With rev-vdW-DF2, we obtain for SiHN(CH$_3$)$_2$* → N(CH$_3$)$_2$* + SiH* on Si-terminated tetragonal MoSi$_2$(112) a d$_{TS}$(N-Si), breaking bond of 2.47 angstrom, a ν$_{imag}$ of the transition state (magnitude, slab frozen) of 34 cm-1, a net Bader charge on the adsorbate in the activated complex of -0.63 e and an E$_{ZPE}$(TS) − E$_{ZPE}$(IS) of -0.03 eV.
With rev-vdW-DF2, we obtain for SiHN(CH$_3$)$_2$* → N(CH$_3$)$_2$* + SiH* on Si-terminated PtSi(011) (lattice parameters b < a < c) a d$_{TS}$(N-Si), breaking bond of 2.73 angstrom, a ν$_{imag}$ of the transition state (magnitude, slab frozen) of 91 cm-1, a net Bader charge on the adsorbate in the activated complex of -0.03 e and an E$_{ZPE}$(TS) − E$_{ZPE}$(IS) of -0.05 eV.
With rev-vdW-DF2, we obtain for SiH$_2$N(CH$_3$)$_2$* → N(CH$_3$)$_2$* + SiH$_2$* on Ni/Si-terminated NiSi(111) a d$_{TS}$(N-Si), breaking bond of 2.69 angstrom, a ν$_{imag}$ of the transition state (magnitude, slab frozen) of 125 cm-1, a net Bader charge on the adsorbate in the activated complex of -0.49 e and an E$_{ZPE}$(TS) − E$_{ZPE}$(IS) of -0.07 eV.